Calculated properties

ωB97M-V/SMD//B3LYP-D4 run on second intermediate in the aqueous cleavage of the Si-Si bond of SiH2(OH)-SiF3 (a cluster model of silicon) by HF, 3 further explicit waters, etchant at 1 mol/L, associative path; at this point: with the bond broken and a new group on the center finished: intrinsic atomic orbital charge on the central Si = 1.46 e, intrinsic atomic orbital charge on the leaving Si = 0.98 e, Si-F Wiberg bond order (new bond) = 0.61
r²SCAN with semicore states run on amorphous InGaZnO₄ (a-InGaZnO₄), Ga atom (bonded to 4 O at 1.84 to 1.85 Å), undefected host, quenched structure no. 2 (remark: such values missed their lab check; a learned potential made the glass) finished: quadrupole coupling C_Q of ⁷¹Ga = 12.7 MHz
transition-state theory on HSE06-D3(BJ)//r²SCAN+rVV10 run on noncrystalline SiO₂ surface with 4.1 OH per 100 Å², etch step (*O)3SiF + CF2(g) → (*O)2SiF-CF2-*O (CF2 inserting into the Si-O back bond), at a site with one Si that starts bonded to F at 1.56, O at 1.61, O at 1.62 and O at 1.63 Å, whose 1.61 Å bond breaks, 1.45 nm² cell (remark: r2SCAN+rVV10 missed its lab check on barriers; one patch of a glass that a learned potential made; one site of one small amorphous model; the surface is metastable, as it has a lower form) finished: log10 of the rate of crossing the barrier in s⁻¹ (from the gas at 1 Torr, per free site, 25 °C) = -4.4, log10 of the rate of crossing the barrier in s⁻¹ (from the gas at 1 Torr, per free site, 250 °C) = -2.3, log10 of the rate of crossing the barrier in s⁻¹ (from the gas at 1 Torr, per free site, 600 °C) = -1.0, log10 of the rate constant of crossing the barrier in s⁻¹ (from the adsorbed state, 25 °C) = 0.8, log10 of the rate constant of crossing the barrier in s⁻¹ (from the adsorbed state, 250 °C) = 5.1, log10 of the rate constant of crossing the barrier in s⁻¹ (from the adsorbed state, 600 °C) = 7.4
r²SCAN + SOC run on CdPd₅As (space group #123), after r2SCAN structural relaxation finished: product ρλ of resistivity and mean free path (constant mean free path, along a) = 16.9 ×10⁻¹⁶ Ω m², product ρλ of resistivity and mean free path (constant mean free path, along c) = 12.7 ×10⁻¹⁶ Ω m², product ρλ of resistivity and mean free path (constant mean free path, from the conductivity's mean over directions) = 15.2 ×10⁻¹⁶ Ω m²